{"compound": "Fe3Co2Ni", "space_group": "P4/mmm", "method": "EAM (force field)", "lowest zone-center optical phonon frequency (negative if imaginary) [cm-1]": 141.5}